PBE run on Pt₄Te₅S₃, nanosheet (remark: doubtful: the cell and its end members may not have kept one structure) finished: E_mix (reference: PtTe₂ and PtS₂ sheets of the same type) = 41.57 meV atom⁻¹